Crystal	Space group	Case	Theory	Remark	Result	experimental value
zinc-blende GaAs	F-43m	Cu on Ga's site next to Sn on Ga's site, in its lowest form at each charge	HSE06 hybrid DFT	-	(0/-) acceptor level above the valence band 0.27 eV; pressure coefficient of ε(0/-1) − EV 1 meV/GPa; pressure coefficient of EC − ε(0/-1) 116 meV/GPa	-
In_i in amorphous Zr2Al2O7	-	ensemble mean over amorphous models, lowest-energy site in each	DD-PBE0 on r2SCAN geometries	not checked against measurements; a learned potential made the glass; charge or spin leaves the guest in some cells	(+/0) donor level above the valence band 4.88 eV	-
HZO (HfZrO4)	Pc	aluminum atom occupying a zirconium lattice site, μ_tot(q = 0) = 1 μB, μ_tot(q = -1) = 0 μB	HSE06 hybrid DFT	the same atoms are lower as another defect	(0/-) acceptor level above the valence band 1.03 eV; (0/-) acceptor level below the conduction band 4.59 eV	-
hafnium oxide (HfO2)	Pca21	cobalt atom occupying a hafnium lattice site	r2SCAN with HSE06 band edges	less sure for a partly filled d or f shell; the host's gap may be too narrow; this method missed its lab check	(2+/+) double donor level above the valence band 0.75 eV; (2+/+) double donor level below the conduction band 5.33 eV; (+/0) donor level above the valence band 1.05 eV; (+/0) donor level below the conduction band 5.03 eV; (0/-) acceptor level above the valence band 1.40 eV; (0/-) acceptor level below the conduction band 4.68 eV	-
Zn3MgSe4	P-43m	iron atom occupying a magnesium lattice site, atomically ordered alloy	r2SCAN with HSE06 band edges	less sure for a partly filled d or f shell; the host's gap may be too narrow; this method missed its lab check	(+/0) donor level above the valence band 0.99 eV; (+/0) donor level below the conduction band 1.65 eV	-
hafnon (hafnium silicate)	-	cadmium atom occupying a silicon lattice site	G₀W₀@r2SCAN + r2SCAN relaxation energies	may be too deep; the host's gap may be too narrow; the carriers probably lie mostly on the host's atoms; not converged with the cell's size; not checked against measurements	(2+/+) double donor level above the valence band 1.33 eV	-
c-boron nitride	-	vacant nitrogen site next to a magnesium atom occupying a boron lattice site, global-minimum configuration found for each charge state	DD-r2SCAN	not checked against measurements	(+/0) donor level above the valence band 1.45 eV; pressure coefficient of ε(+1/0) − EV -12 meV/GPa; pressure coefficient of EC − ε(+1/0) 15 meV/GPa	-
Zn4SeS3	P-43m	interstitial Ta, an ordered alloy	r2SCAN with HSE06 band edges	a lower state may be missing; spin-orbit coupling matters here, and is left out; less sure for a partly filled d or f shell; a charge may not be stable; an unsure finite-size correction; the host's gap may be too narrow	(5+/3+) transition level above the valence band 0.04 eV; (5+/3+) transition level below the conduction band 3.00 eV	-
Ti on S's site in free-standing monolayer 1T-HfS2	-	-	r2SCAN+rVV10+SOC	the same atoms are lower as another defect; such values missed their lab check	(+/0) donor level above the valence band 1.32 eV; (+/0) donor level below the conduction band 0.24 eV; defect level ε(+1/0) with respect to the vacuum level -5.32 eV	-
silicon-I	-	sulfur at a substitutional site next to gold at a substitutional site, μ_tot(q = +1) = 2 μB, μ_tot(q = 0) = 1 μB	HSE06 hybrid DFT	the spin is unsure	(+/0) donor level above the valence band 0.52 eV; (+/0) donor level below the conduction band 0.62 eV	-
wurtzite zinc oxide	P63mc	ruthenium atom occupying a zinc lattice site	G₀W₀@r2SCAN + r2SCAN relaxation energies	less sure for a partly filled d or f shell; an unsure finite-size correction; the host's gap may be too narrow; not converged with the cell's size; not checked against measurements	(3+/2+) triple donor level above the valence band 0.53 eV	-
Al2SbAs	P-4m2	hafnium atom occupying an aluminum lattice site, atomically ordered alloy	DD-RSH-CAM	spin-orbit coupling matters here, and is left out; less sure for a partly filled d or f shell; this method missed its lab check	(+/0) donor level above the valence band 1.18 eV; (+/0) donor level below the conduction band 0.25 eV	-
cubic boron arsenide	-	silver atom occupying a boron lattice site	G₀W₀@r2SCAN + r2SCAN relaxation energies	less sure for a partly filled d or f shell; a charge may not be stable; not converged with the cell's size; not checked against measurements	(-/2-) double acceptor level above the valence band 1.57 eV	-
cubic calcium fluoride	-	carbon atom occupying a fluorine lattice site	DD-RSH-CAM	the host's gap may be too wide	(2-/3-) triple acceptor level above the valence band 12.64 eV; (2-/3-) triple acceptor level below the conduction band 0.70 eV	-
ZB indium phosphide	-	platinum atom occupying an indium lattice site, μ_tot(q = 0) = 3 μB, μ_tot(q = -1) = 2 μB	r2SCAN meta-GGA	the spin is unsure; this method missed its lab check	(0/-) acceptor level above the valence band 0.64 eV; (0/-) acceptor level below the conduction band 0.38 eV	-
anatase (titanium dioxide)	-	nitrogen atom occupying an oxygen lattice site, μ_tot(q = +5) = 0 μB, μ_tot(q = +4) = 1 μB	DD-r2SCAN	it has rearranged away from the named sites; one charge is never the lowest (negative U)	(5+/4+) transition level above the valence band 2.25 eV; (5+/4+) transition level below the conduction band 1.72 eV	-
zinc-blende GaP	F-43m	Ag on Ga's site	HSE06 hybrid DFT	may be too deep; less sure for a partly filled d or f shell	(0/-) acceptor level above the valence band 0.51 eV; (0/-) acceptor level below the conduction band 1.75 eV; (-/2-) double acceptor level above the valence band 0.98 eV; (-/2-) double acceptor level below the conduction band 1.28 eV	-
zinc-blende CdTe	F-43m	Sb on Te's site	r2SCAN+rVV10 with HSE06 band edges + a polaron self-interaction correction	spin-orbit coupling matters here, and is left out; may be too deep; this method missed its lab check	(0/-) acceptor level above the valence band 0.53 eV; (0/-) acceptor level below the conduction band 1.04 eV	CdTe (F-43m): defect level above the valence band = 0.28 eV (single crystal, for Sb, acceptor, Sb on Te site, Hall effect), defect level above the valence band = 0.28 eV (for Sb, acceptor, Te site, Hall effect vs temperature)
orthorhombic antimony selenide	-	chlorine atom occupying a selenium lattice site, Wyckoff position 4c, coordinated by 3 Sb at an average distance of 2.76 Å	r2SCAN+rVV10 with HSE06 band edges	a lower state may be missing; this method missed its lab check	(+/-) transition level above the valence band 1.21 eV; (+/-) transition level below the conduction band 0.21 eV	-
4H-silicon carbide	P63mc	fluorine interstitial defect next to a carbon interstitial, global-minimum configuration found for each charge state	r2SCAN meta-GGA	not checked against measurements	(2-/3-) triple acceptor level above the valence band 2.55 eV; pressure coefficient of ε(-2/-3) − EV 15 meV/GPa; pressure coefficient of EC − ε(-2/-3) -12 meV/GPa	-
ZrSiO4	I41/amd	interstitial Pt	G₀W₀@r2SCAN + r2SCAN relaxation energies	a lower state may be missing; spin-orbit coupling matters here, and is left out; less sure for a partly filled d or f shell; an unsure finite-size correction; a charge may not be stable; the host's gap may be too narrow; not converged with the cell's size; not checked against measurements	(4+/3+) transition level above the valence band 1.51 eV; (3+/2+) triple donor level above the valence band 1.69 eV	-
Lu substituting for W in free-standing monolayer 2H-WS2	-	-	dielectric-dependent range-separated hybrid r2SCAN	such values missed their lab check	(+/0) donor level above the valence band 0.27 eV; (+/0) donor level below the conduction band 2.66 eV; defect level ε(+1/0) with respect to the vacuum level -6.16 eV; (0/-) acceptor level above the valence band 1.28 eV; (0/-) acceptor level below the conduction band 1.65 eV; defect level ε(0/-1) with respect to the vacuum level -5.15 eV	-
α-alumina	-	hydrogen interstitial defect next to a hafnium atom occupying an aluminum lattice site, spin-polarized, total moment 0 μB at charge state +2 and 1 μB at charge state +1, not the lowest-energy structure but a metastable one at charge state +2	DD-r2SCAN	one charge is never the lowest (negative U); the pair isn't bound at some charges	(2+/+) double donor level above the valence band 6.11 eV; (2+/+) double donor level below the conduction band 4.04 eV	-
diamond-cubic germanium	Fd-3m	single vacancy next to a single vacancy, μ_tot(q = -1) = 1 μB, μ_tot(q = -2) = 2 μB	HISS	the spin is unsure; this method missed its lab check	(-/2-) double acceptor level above the valence band 0.56 eV; (-/2-) double acceptor level below the conduction band 0.51 eV	-
rhombohedral LaAlO3	R-3c	Bi on Al's site	HSE06 hybrid DFT	spin-orbit coupling matters here, and is left out; r2SCAN misplaces the host's 4f levels; the host's gap may be too narrow	(2+/0) transition level above the valence band 2.96 eV; (2+/0) transition level below the conduction band 2.51 eV	-
bixbyite indium oxide	Ia-3	nitrogen atom occupying an oxygen lattice site next to a molybdenum atom occupying an indium lattice site, global-minimum configuration found for each charge state	r2SCAN meta-GGA	its two charges lie on unlike sites or axes; one charge would lose its carrier to a band; not checked against measurements	(2+/+) double donor level above the valence band 1.67 eV; pressure coefficient of ε(+2/+1) − EV -14 meV/GPa; pressure coefficient of EC − ε(+2/+1) 47 meV/GPa	-
rhombohedral molybdenum disulfide	-	boron interstitial defect	DD-RSH-CAM	a lower state may be missing; a charge may not be stable; this method missed its lab check	(-/2-) double acceptor level above the valence band 1.26 eV; (-/2-) double acceptor level below the conduction band 0.06 eV	-
IGZO (InGaZnO4)	P2/m	tin atom occupying an indium lattice site next to a lithium atom occupying a zinc lattice site, cations ordered, In site, first shell of 6 O with mean distance 2.19 Å, m_tot = 1 μB at q = +1 and 0 μB at q = 0, metastable (not lowest-energy) state at q = +1	DD-r2SCAN	the pair isn't bound at some charges	(+/0) donor level above the valence band 0.86 eV; (+/0) donor level below the conduction band 3.22 eV	-
single Sn impurity in hydrogenated a-SiC with 42% H	-	ensemble mean over amorphous models, lowest-energy site in each	DD-PBE0 on r2SCAN geometries	not checked against measurements; the glass is a bond-switching model	(2+/+) double donor level above the valence band 0.72 eV; (+/0) donor level above the valence band 0.89 eV	-
β-gallium oxide	-	vacant oxygen site next to a titanium atom occupying a gallium lattice site, mean bond lengths 2.00 Å to the 6 O neighbours of the Ga site and 2.01 Å to the 4 Ga neighbours of the O site, net magnetization 1 μB at charge +2 and 0 μB at charge +1, metastable configuration of charge +1	HSE06 hybrid DFT	one charge is never the lowest (negative U); it has rearranged away from the named sites; the pair isn't bound at some charges	(2+/+) double donor level above the valence band 2.53 eV; (2+/+) double donor level below the conduction band 1.68 eV	-
free-standing 2H-phase WSe2 monolayer with one Se atom replaced by OH2	-	-	HSE06 hybrid DFT	such values missed their lab check	(2+/+) double donor level above the valence band 0.19 eV; (2+/+) double donor level below the conduction band 1.89 eV; defect level ε(+2/+1) with respect to the vacuum level -5.29 eV	-
wurtzite aluminum nitride	P63mc	zinc atom occupying an aluminum lattice site next to a hafnium atom occupying an aluminum lattice site, global-minimum configuration found for each charge state	r2SCAN meta-GGA	not checked against measurements	(+/0) donor level above the valence band 0.08 eV; pressure coefficient of ε(+1/0) − EV 0 meV/GPa; pressure coefficient of EC − ε(+1/0) 42 meV/GPa	-